First-principles data

Zr6FeCo5 (Cmmm, orthorhombic) was studied in hybrid DFT (HSE06) (remark: doubtful: it includes the strain energy of another functional's geometry), where its E_form equals -0.42 eV/atom.